Calculated properties

Q: What does DFT-r2SCAN give for Rh2MnIn (space group P4/mmm)?
A: The mean Rh Bader volume is 17.9 Å3, the mean Mn Bader volume is 11.1 Å3 and the mean In Bader volume is 14.3 Å3.

Q: What does DFT-r2SCAN give for Ti3Ru4Ga (space group R-3m)?
A: The mean Ti Bader volume is 9.0 Å3, the mean Ru Bader volume is 18.5 Å3 and the mean Ga Bader volume is 12.2 Å3.

Q: What does DFT-r2SCAN give for CaPdCuGa (space group R3m)?
A: The mean Ca Bader volume is 15.1 Å3, the mean Pd Bader volume is 25.3 Å3, the mean Cu Bader volume is 19.1 Å3 and the mean Ga Bader volume is 19.7 Å3.

Q: What does DFT-r2SCAN give for Ni2RuPdAl4 (space group R-3m)?
A: The mean Ni Bader volume is 15.9 Å3, the mean Ru Bader volume is 24.9 Å3, the mean Pd Bader volume is 22.6 Å3 and the mean Al Bader volume is 5.8 Å3.